Simulation summary

Ga4Al3NAs6 (space group R3m) by r2SCAN meta-GGA → density 4.660 g/cm3, mean nearest-neighbour (NN) spacing 2.339 angstrom, a 3.897 angstrom, lattice parameter c 66.94 angstrom, ⟨d⟩ from the As site to its 4 NNs 2.421 angstrom
ordered In0.25Ga0.75P0.25Sb0.5As0.25 (space group Pmm2) by DFT (PBEsol) → isotropic shear modulus μ (Hill approximation) 32.19 GPa, Hill-averaged Young's modulus 81.46 GPa, maximum phonon frequency at Γ (simulation cell) 310.1 cm^-1, mixing enthalpy with respect to Pmm2 InGa3PAs3 and Pmm2 InGa3PSb3 30.14 meV atom⁻¹, VRH Poisson's ratio 0.266, HV (empirical estimate) 4.860 GPa
K2TlAsCl6 (space group R3) by MS-PBEl → average volume per atom 33.7 Å³ per atom
HfTaRh6 (space group P4/mmm) by PET-OMat-S (machine-learned potential) → E_f -0.69 eV atom⁻¹